{"compound": "Cd6SeSTe4", "space_group": "P3", "method": "DFT-LDA", "electron effective mass [mₑ]": 0.05}
{"compound": "Cd₃Zn₂S₄Se", "space_group": "R3m", "method": "PET-OMat-S (machine-learned potential)", "E_f [eV atom⁻¹]": -0.66}
{"compound": "ZrGa₃", "space_group": "I4/mmm", "system": "on the lattice of TaGa3", "method": "DFT (r2SCAN)", "D(E) averaged from about 0.2 eV below to about 0.2 eV above EF [states/eV per atom]": 0.248, "mean Fermi speed [10⁵ m/s]": 7.861}
{"compound": "scotlandite (lead(II) sulfite)", "system": "+0.75% biaxial strain in the (010) plane", "method": "DFT (PBEsol)", "electron effective mass [mₑ]": 0.66}